The (111) surface of Co2ZrAl [Fm-3m] (ending in half a plane of Zr over Co) was studied in r2SCAN, where its vacuum work function equals 3.01 eV.
Within DD-RSH-CAM, the point defect F(O) in KNaNdTaO5 [P4/nmm, no. 129] (crystallographic position 8j, x/a = 0.02, y/b = 0.02, z/c = 0.67) (remark: further charges may be stable; 4f levels left out) is found to have a (+1/0) CTL above the VBM of 6.11 eV, a (+1/0) CTL below the CBM of 0.71 eV, a (0/-1) CTL above the VBM of 6.40 eV and a (0/-1) CTL below the CBM of 0.41 eV.
Within r²SCAN with HSE06 band edges, the point defect Zn(S) in wurtzite zinc monosulfide is found to have a number of unpaired electrons in the +2 charge state of 0.00, a number of unpaired electrons in the +1 charge state of 1, a number of unpaired electrons in the 0 charge state of 0.00 and a number of unpaired electrons in the -1 charge state of 1.
The point defect H(i) in MgHgS2 [P3m1, no. 156] was studied in HSE06, where its (+1/0) CTL above the VBM equals 1.71 eV and its (+1/0) CTL below the CBM equals 0.02 eV.
The point defect Eu(Sr) in Sr2V2O7 (distrontium divanadate) [C2/m, no. 12] (growth conditions giving the lowest defect formation energy) was studied in r²SCAN with HSE06 band edges, where its midgap formation energy equals -0.03 eV.
Within r²SCAN+rVV10 with HSE06 band edges, the point defect S(Cd) in HgCd2S3 [Cc, no. 9] (4a site (0.0, 0.25, 0.5), most favorable growth conditions for the defect) (remark: further charges may be stable) is found to have a midgap formation energy of 1.93 eV.
Within r²SCAN+U, a disordered solid solution of GdV0.5Cr0.5O3 [Pnma, no. 62] is found to have a mean V–O NN distance of 2.02 Å and a mean Cr–O NN distance of 2.00 Å.
Within HSE06, a (101) slab of CuTaS3 [Pnma, no. 62] (Cu-terminated, with S beneath, from the bulk band edges) is found to have an electron affinity of 4.56 eV.